Calculated properties

cubic ordered Sn₀.₂₅Ge₀.₇₅Te(100) surface in Pm-3m / r2SCAN+rVV10 / surface energy: 0.32 J/m2
triclinic Fe9 O24 Ti7 in P1 / r2SCAN+U / energy of formation: -2.47 eV/atom